r²SCAN-D4//ωB97X-D3(BJ) run on gas-phase dissociative electron attachment e⁻ + MnCp(CO)(NH3) → MnCp(CO)⁻ + NH3 (remark: not checked against measurements; a ground state's spin is unsure) finished: reaction threshold energy from thermochemistry at 0 K = -0.06 eV